Calculated properties

When a surface Mo atom (bonded to 2 O and 10 Mo, and to O and N of the adsorbate; 0.9 Å below the adsorbate-free surface's top heavy atom) beside intact adsorbed N2O on p(2×1)-O/Mo(110) (0.5 ML, threefold hollow) (surface coverage 0.89 nm⁻²) is calculated with RPBE ΔSCF on r2SCAN+rVV10 geometries (remark: at best metastable, as a reacted form is lower), the core-level Mo 3d5/2 binding energy (from the Fermi level, calibrated to one measured line) is 228.51 eV and the core-level Mo 3d5/2 binding-energy shift (relative to the substrate's own line) is 0.62 eV. When RbAu4In6 (P-6m2, No. 187) (r²SCAN geometry) is calculated with r2SCAN+SOC, the mean Fermi velocity is 8.98 ×10⁵ m/s. We ran binary-encounter-Bethe (BEB) theory on Hartree-Fock orbitals with an ωB97M-V threshold on gaseous C(OH) (name: hydroxocarbon) (remark: not checked against measurements) and found that its total electron-impact ionization cross section at 70 eV is 3.56 Å², its total electron-impact ionization cross section at 100 eV is 3.58 Å², its total electron-impact ionization cross section at 200 eV is 2.99 Å², its total electron-impact ionization cross section at 500 eV is 1.83 Å² and its total electron-impact ionization cross section at 1000 eV is 1.13 Å². We ran RPBE//rev-vdW-DF2 on Zn(C2H5)F adsorbed on Ir(111) (remark: the same calculation in rev-vdW-DF2 missed its lab check; some starts fell apart, so it may be short-lived) and found that its adsorption energy (negative if bound) is -0.40 eV and its formation energy (against Zn(s), CH4(g), HF(g) and H2(g)) is 1.26 eV.